Q: What does r²SCAN+SOC give for the (10-10) surface of trigonal C2NZr3 in P-3m1 (thickness t = 5.7 Å)?
A: The surface energy γ is 3.76 J m⁻².

Task: estimate the DFT (r2SCAN) result for the (10-10) surface of CoIn6Bi2 in P-62m (20.7 Å film).
Answer: calculated E_g 0.00 eV